DFT results

## elementary step CHCHCHCCCHO* + * → CHCHCHCCCO* + H* on Ru(10-11)
RPBE//rev-vdW-DF2 results
forward barrier E_a,fwd, referenced to the adsorbed reactant: 0.90 eV

## elementary step CH3NH2* + * → CH3* + NH2* on Mo(321)
r²SCAN+rVV10//rev-vdW-DF2 results
remark: the same calculation in rev-vdW-DF2 missed its lab check
forward barrier E_a,fwd, referenced to the adsorbed reactant: 1.17 eV
transition-state energy referenced to the vapor-phase reactant: -0.32 eV